clean W(110) vs. amorphous SiO2 with 4.1 OH/nm², initial uptake of HfCl4 after the inhibitor hexafluoroacetylacetone (enol) (100 Pa; a layer with a one-molecule gap in each cell wherever it stays), precursor partial pressure 10 Pa by transition-state theory on r2SCAN+rVV10 (no better than guessing on published processes) (remark: this method missed its lab check on sticking probabilities; first steps on ideal surfaces, not a film's selectivity; one patch of a glass that a learned potential made; the slab has a lower form; this approach missed its lab check on selectivity; uptake on W(110) may be too high) → log10 of the uptake rate on W(110) over that on SiO2 (150 °C) 0.0, log10 of the uptake rate on W(110) over that on SiO2 (250 °C) 0.0, log10 of the uptake rate on W(110) over that on SiO2 (350 °C) 0.0